Calculated properties

ruthenium (0001) with 100% of its fcc hollows filled by adsorbed H, reaction MoCl5 → MoCl4* + Cl*, slab cell with a surface area of 1.01 nm²
functional: optB88-vdW//r2SCAN+rVV10
remark: r2SCAN+rVV10 missed its lab check on barriers; crowded by its periodic images; the adsorbed molecule is an ion
E_a from the adsorbed state: 0.40 eV

interstitial H in amorphous InGaZnO4 (cooled at 3 K/ps), 32 sampled sites that can trap electrons, Fermi level at the conduction band minimum
functional: HSE
remark: a learned potential made the glass
percentage of sites favoring the +1 charge state energetically: 100 %

Cu2O(100) with 5.6 bridging OH per nm² (a model of copper's native oxide), MoCl5 adsorbed on a full inhibitor layer of butanethiol (bound by BuSH + OH* → C4H9S* + H2O; 5.6 per nm²), less one molecule per cell,, 1.43 nm² cell
functional: r2SCAN+rVV10
shortest adsorbate–surface Cl–Cu distance (Cl of the adsorbate, Cu of the surface): 2.64 angstrom
shortest adsorbate–surface Mo–O distance (Mo of the adsorbate, O of the surface): 2.16 angstrom
vertical position of the precursor's Mo atom relative to the topmost non-hydrogen atom of the unperturbed layer, positive above: -2.8 angstrom
Q_Bader(adsorbate): -0.99 e

Ce-doped tetragonal ZrO2 (P42/nmc) with 12.5% of the cation sites substituted, fully relaxed, single Zr28Ce4O64 SQS
functional: r2SCAN+rVV10
remark: this method missed its lab check
ΔE vs. Pca2_1: 7.2 meV per formula unit

Ge (Fd-3m) with Tl on 0.781% of the Ge sites (3.4×10²⁰ cm⁻³), periodic array of neutral dopants, at the undoped r2SCAN lattice, no spin-orbit coupling, conduction band edge taken at L
functional: r²SCAN
remark: the same calculation in HSE06 missed its lab check; the band edge that is followed isn't the host's outermost in this method
theoretical ΔE_g on doping (host-like band edges): -0.079 eV

clean TiN(100), methoxytrimethylsilane adsorbed, slab cell with a surface area of 1.16 nm²
functional: r2SCAN+rVV10
change in the cell's dipole moment on adsorption (positive if its positive end points outward): 0.43 e Å
ΔWF upon adsorption: -0.69 eV
ΔZPE for adsorption: 0.04 eV
ΔS_ads^harm at 250 °C, 1 bar: -199 J/(mol K)

SiO2 on biaxially strained Si0.75Ge0.25(001) (in-plane lattice constant of Si), Si dangling bond (backed by two Si and one Ge, a model of the Pb1 centre) near the interface, 1.0 Å into the Si0.75Ge0.25 from interface 1, total charge 0, reaction: Si-H + H2O → Si-OH + H2
functional: HSE
remark: one path at one site in one model; the products have a lower arrangement; not checked against measurements
reverse barrier: 1.49 eV
energy of the final state relative to the initial state: 0.65 eV

SiH + Br⁻ channel of DEA to gaseous SiHBr
functional: B2GP-PLYP-D3(BJ)//ωB97X-D3(BJ)
remark: not checked against measurements
minimum energy thermochemically required for the reaction at 0 K: 0.46 eV